First-principles data

crystal, system, method, remark, K_VRH [GPa], modulus of rigidity (Hill average) [GPa]
polar orthorhombic (Pca21) Hf0.5Zr0.5O2 with Sc on 3.12% of the cation sites and Ta on 3.12% of the cation sites, "stress-free, one quasi-random Hf15Zr15ScTaO64 cell", DFT-PBEsol, not checked against measurements, 212, 108
Mn-substituted polar orthorhombic HfO2 with Mn on 6.25% of cation sites and 3.12% of the O sites vacant to compensate it, "zero external stress, random alloy modelled by one Hf30Mn2O62 SQS", r²SCAN+rVV10, not checked against measurements, 213, 105
"Sc/F co-substituted polar orthorhombic ZrO2, Sc at 6.25% of the cation sublattice and F at 3.12% of the anion sublattice", "zero external stress, random alloy modelled by one Zr30Sc2O62F2 SQS", DFT (LDA), not checked against measurements, 221, 108
"polar orthorhombic (Pca21) Hf0.5Zr0.5O2 with Y on 3.12% of the cation sites, Gd on 3.12% of the cation sites and compensating vacancies on 1.56% of the O sites", "stress-free, one quasi-random Hf15Zr15YGdO63 cell", DFT (LDA), not checked against measurements, 223, 105
"polar orthorhombic (Pca21) Hf0.5Zr0.5O2 with Al on 12.5% of the cation sites, Ce on 6.25% of the cation sites and compensating vacancies on 3.12% of the O sites", "stress-free, one quasi-random Hf13Zr13Al4Ce2O62 cell", DFT (LDA), "not checked against measurements; uncertain, as one strain is very soft", 201, 85
polar orthorhombic (Pca21) Hf0.5Zr0.5O2 with Ce on 25% of the cation sites, "stress-free, one quasi-random Hf12Zr12Ce8O64 cell", DFT (r2SCAN), not checked against measurements, 205, 90
"lanthanum and germanium co-doped monoclinic ZrO2 (P21/c) on 12.5% and 6.25% of cation sites respectively, with 3.12% of O sites vacant for charge compensation", "zero external stress, random alloy modelled by one Zr26La4Ge2O62 SQS", r²SCAN+rVV10, not checked against measurements, 135, 77
polar orthorhombic (Pca21) ZrO2 with Te on 3.12% of the cation sites, "stress-free, one quasi-random Zr31TeO64 cell", DFT-PBEsol, not checked against measurements, 205, 102